Simulation summary

When Ga on Sn's site in rutile SnO2 (P42/mnm) (charge +1, spin 1, about C2v symmetry, nucleus: O with 1 Ga at 1.98 Å and 2 Sn at 2.09 Å, 2.8 Å from the atom with the most spin, mean of 2 alike) is calculated with HSE06, the principal ¹⁷O hyperfine value (smallest in size) is 1.35 MHz, the principal ¹⁷O hyperfine value (middle in size) is -2.14 MHz, the principal ¹⁷O hyperfine value (largest in size) is -9.11 MHz and the core-polarization part of the isotropic ¹⁷O hyperfine coupling is 3.58 MHz.
We ran ωB97M-V//ωB97X-D3(BJ) on the gas-phase ion-pair formation e⁻ + AsH(OMe) → As(OMe)⁺ + H⁻ + e⁻ (remark: not checked against measurements) and found that its thermochemical threshold energy at 0 K is 10.03 eV.
We ran r²SCAN on platinum at an interstitial site in diamond cubic elemental silicon (Fd-3m) (in its lowest form at each charge) and found that its lowest principal value of the elastic dipole (positive if it expands the crystal) (charge +1, Fermi level at the valence band top) is 6.1 eV, its middle principal value of the elastic dipole (positive if it expands the crystal) (charge +1, Fermi level at the valence band top) is 9.5 eV and its highest principal value of the elastic dipole (positive if it expands the crystal) (charge +1, Fermi level at the valence band top) is 11.6 eV.
When S solute at the Σ5(210)[001] STGB in fcc Ir (substituting for Ir 0.9 Å from the boundary plane, one solute atom per 0.83 nm²) is calculated with r²SCAN (remark: this method missed its lab check; the solute relaxes over 1 Å off that site), the segregation energy from a substitutional site in bulk Ir (negative if bound) is -2.00 eV.
When the CH3 adsorbate on an ε-TaN(10-11) slab with N termination is calculated with rev-vdW-DF2 (remark: this method missed its lab check), the adsorption energy (negative if bound) is -2.75 eV and the formation energy (against CH4(g) and H2(g)) is -0.29 eV.
When an O atom (neighbours Ga at 1.84 Å (which has 4 O), Zn at 1.98 Å (4 O), In at 2.11 Å (5 O); 3.14 Å from the defect) at an O vacancy (charge +2; the missing O was bonded to 2 In and 1 Ga; nearest metals In at 2.2 Å, Ga at 2.3 Å, Zn at 2.8 Å and In at 3.3 Å) in low-density a-InGaZnO4 (ρ = 4.75 g/cm³) (1 eV broadening, energy scale calibrated to ZnO's measured peak) is calculated with r2SCAN with a full core hole (remark: not checked against measurements; a learned potential made the glass; includes a lasting rearrangement of the glass), the peak cross-section of the O K-edge absorption (1st of 3 peaks) is 0.96 Mb, the peak cross-section of the O K-edge absorption (2nd of 3 peaks) is 0.99 Mb and the peak cross-section of the O K-edge absorption (3rd of 3 peaks) is 0.70 Mb.
When the gas-phase dissociation MoCl5(NMe3)⁺ (in loosely held pieces) → MoCl5⁺ + NMe3 is calculated with ωB97M-V//ωB97X-D3(BJ) (remark: not checked against measurements; far from the other functionals), the dissociation energy at 0 K is 2.18 eV.
We ran r²SCAN on Ta-site In in amorphous Ta50Si20N30 (mean over sites) (remark: a learned potential made the glass) and found that its Bader charge of In is 0.52 e, its Bader volume of In is 16.4 Å³, its magnetic moment of In is 0.0 μB and its distance from In to its nearest atom is 2.29 Å.